First-principles data

NbNi2P2 (P-3m1, #164) / DFT (r2SCAN) / mean Bader charge (Nb): 1.44 e / mean Bader charge (Ni): 0.10 e / mean Bader charge (P): -0.82 e
Ge2SiO6 (C2/c, #15) / DFT (r2SCAN) / density: 3.30 g/cm³
arsenic monosulfide (C2/m, #12) / r2SCAN+rVV10 / mean Bader basin volume (As): 22.0 Å³ / mean Bader basin volume (S): 26.6 Å³
Ba2VF8 (C2/m, #12) / r2SCAN+U / mean Bader charge (Ba): 1.75 e / mean Bader charge (V): 2.45 e / mean Bader charge (F): -0.74 e
BaCa2WN4 (Pmn21, #31) / hybrid DFT (HSE06) / calculated band gap: 3.6 eV
K3Pr2SmSe6 (C2/m, #12) / r2SCAN+rVV10 (remark: 4f levels left out) / energy above hull: 1 meV/atom / density: 4.64 g/cm³
TiPd5Sn (P4/mmm, #123) / hybrid DFT (HSE06) / calculated band gap: 0.0 eV
BaCa2Pt2 (I4/mmm, #139) / DFT (r2SCAN) / wavelength (dip in reflectance): 510 nm / reflectance (dip in reflectance): 30 %
NiPt2Cu (R-3m, #166) / DFT (r2SCAN) / states at Fermi level with spin-orbit coupling: 0.69 per eV per atom / cohesive energy with spin-orbit coupling: 4.81 eV/atom
La2Pd3Zn2 (Cmcm) / DFT (r2SCAN) / electrons per atom (filled shells, Zn 3d): 10 / band centre from the Fermi level (filled shells, Zn 3d): -7.38 eV
GeSeBr (C2/m, #12) / r2SCAN+rVV10 / band centre from the valence band top (filled shells, Br 4p): -2.44 eV
RbPTeSe3 (C2/m) / r2SCAN+rVV10 / mean Bader basin volume (Rb): 27.3 Å³ / mean Bader basin volume (P): 14.6 Å³ / mean Bader basin volume (Te): 36.1 Å³ / mean Bader basin volume (Se): 32.3 Å³
Tl3LaNd2Te6 (C2/m, #12) / r2SCAN+rVV10 / volume: 36 Å³/atom
Li3PmTm2Te6 (C2/m, #12) / r2SCAN+rVV10 / nearest neighbours (Li–Te): 2.97 Å / nearest neighbours (Tm–Te): 3.04 Å / nearest neighbours (Pm–Te): 3.12 Å
CuCoS4 (P2/m) / hybrid DFT (HSE06) / calculated band gap: 0.0 eV
CaCoSi3 (I4mm, #107) / DFT (r2SCAN) / field gradient Vzz (Ca): 1.31 ×10²¹ V/m² / field gradient's asymmetry (Ca): 0.00 / quadrupole coupling size (Ca): 1.30 MHz / highest NQR line (Ca): 0.278 MHz / field gradient Vzz (Co): -1.22 ×10²¹ V/m² / field gradient's asymmetry (Co): 0.00
LiGa(SeO4)2 (C2/m, #12) / DFT (r2SCAN) / electron density of states mass: 0.56 m_e / effective density of conduction states at 300 K: 1.1e+19 per cm³ / distance to the next conduction band: 1.45 eV / hole mass: 2.6 m_e / hole density of states mass: 3.7 m_e / effective density of valence states at 300 K: 1.8e+20 per cm³
VWMn4 (F-43m) / DFT (r2SCAN) / states at the Fermi level: 0.97 per eV per atom
Rb2NaPaTe4 (P2/m, #10) / r2SCAN+rVV10 / hole mass (normal to the ab plane): 1.4 m_e / hole mass (along b): 2.1 m_e / hole mass (along a): 3.8 m_e
Nb5In (Cmmm, #65) / DFT (r2SCAN) / field gradient Vzz (In): -5.53 ×10²¹ V/m² / field gradient's asymmetry (In): 0.80 / quadrupole coupling size (In): 103 MHz / highest NQR line (In): 16.3 MHz
YCo2BP (I4mm, #107) / DFT (r2SCAN) / plasma frequency: 4.03 eV / rms Fermi velocity: 4.59 ×10⁵ m/s / resistivity times mean free path: 14.4 ×10⁻¹⁶ Ω m² / lowest plasma frequency: 3.30 eV / highest plasma frequency: 5.18 eV / resistivity times mean free path along best axis: 9.37 ×10⁻¹⁶ Ω m²
SrAg2V4O12 (P4/nbm) / DFT (r2SCAN) / hole mass (in the ab plane): 9.2 m_e / hole mass (along c): 8.7 m_e
BiCoPdO6 (P-31c, #163) / r2SCAN+U / field gradient Vzz (Bi): -7.62 ×10²¹ V/m² / field gradient's asymmetry (Bi): 0.00 / quadrupole coupling size (Bi): 77.8 MHz / highest NQR line (Bi): 13.0 MHz / field gradient Vzz (Co): -0.01 ×10²¹ V/m² / field gradient Vzz (O): -13.6 ×10²¹ V/m²
YSc2AgN (P4/mmm) / DFT (r2SCAN) / reflectance (450 nm): 42 % / reflectance (550 nm): 43 % / reflectance (633 nm): 41 % / reflectance (650 nm): 41 %